Computed values

PET-MAD-S 1.6 (machine-learned potential) run on monoclinic Ca₂FeCo₃Si₂P₂ [C2], -1.2% biaxial strain in the (001) plane (remark: without LO-TO splitting) finished: highest optical phonon frequency at Γ = 408 cm^-1
DFT-PBEsol run on tetragonal Cs₂PbCl₂At₂ [I4/mmm], at 1.5 GPa finished: lowest q = 0 optical phonon frequency ν_opt (minus sign if imaginary) = 20.30 cm^-1, ε∞ (isotropic average) = 4.473, isotropically averaged refractive index n(λ → ∞) = 2.115
MACE-MPA-0 (machine-learned potential) run on tetragonal TiTaIn₂ [P4/mmm] finished: lowest q = 0 optical phonon frequency ν_opt (minus sign if imaginary) = 79.03 cm^-1
DFT-r2SCAN run on tetragonal AgZnPO₄ [I4̄], +0.8% biaxial strain in the (001) plane finished: energy relative to the unstrained structure = 0.295 meV/atom, average in-plane normal stress (+ tensile, − compressive) = 0.423 GPa
DFT (LDA) run on cubic Ir₄Mg₃In₅ [P4̄3m] finished: ΔHf = -0.2 eV per atom
MACE-MPA-0 (machine-learned potential) run on ZnSnO3 [Amm2] finished: ΔHf = -1.5 eV per atom
DFT-HSE06 run on hexagonal Au₅Ag [P6̄2m], +0.75% shear strain between [0001] and [11-20] finished: calculated energy gap = 0.0 eV
DFT-HSE06 run on stannite-type Cu₂CdSiTe₄, +1% biaxial strain in the (110) plane finished: calculated energy gap = 1.2 eV
TM run on AlB4N5 [I-4], +1.5% biaxial strain in the (001) plane finished: energy relative to the unstrained structure = 5.764 meV/atom, average in-plane normal stress (+ tensile, − compressive) = 9.427 GPa
DFT-PBEsol run on rhombohedral NaAlSnPbO₆ [R3] finished: polycrystalline shear modulus in the Voigt-Reuss-Hill approximation = 70.14 GPa, modulus of elasticity (Hill average) = 178.3 GPa, elastic stiffness c11 = 244.5 GPa, elastic stiffness c12 = 102.7 GPa, elastic stiffness c13 = 70.32 GPa, elastic stiffness c33 = 202.8 GPa
DFT-r2SCAN run on Mg2CdCuS4 [R3m] finished: DOS within ~0.2 eV of EF = 0.597 states/eV per atom
DFT-PBEsol run on tetragonal Rb₂CdF₂Cl₂ [I4/mmm], at 6 GPa finished: lowest q = 0 optical phonon frequency ν_opt (minus sign if imaginary) = 58.70 cm^-1, ε∞ (isotropic average) = 2.890, isotropically averaged refractive index n(λ → ∞) = 1.700, birefringence (ne − no) = 0.069
DFT-r2SCAN run on monoclinic Ta₂Nb₂Pt [Cm], +3.6% uniaxial strain along [010] finished: mean atomic volume = 18 Å3/atom
DFT-HSE06 run on tetragonal MgCdGe₂As₄ [I4̄] finished: calculated energy gap = 1.1 eV
DFT-r2SCAN run on orthorhombic In₂Al₂N₃Sb [Pmm2] finished: ΔHf = -0.5 eV per atom
DFT-HSE06 run on tetragonal AgCuSc₂Se₄ [I4̄2m], +1.5% uniaxial strain along [001], other dimensions held finished: calculated energy gap = 2.3 eV